We ran r2SCAN on an In atom (bonded to 5 O; 3.79 Å from the defect) at an O vacancy (charge +2; the missing O was bonded to 2 In and 1 Ga; nearest metals Ga at 1.7 Å, In at 2.5 Å, In at 2.7 Å, Zn at 3.1 Å and In at 3.4 Å) in low-density a-InGaZnO$_{4}$ (ρ = 4.75 g/cm³) (remark: such values missed their lab check, which had only other elements; a learned potential made the glass) and found that its C_Q (e²qQ/h) of ¹¹⁵In is 198 MHz and its quadrupolar asymmetry is 0.80.